Computed values

When ordered In0.75Ga0.25P in No. 215 is calculated with AMSET in r²SCAN, the 300 K electron drift mobility is 2541 cm²/(V s) and the hole mobility at 300 K is 106 cm²/(V s).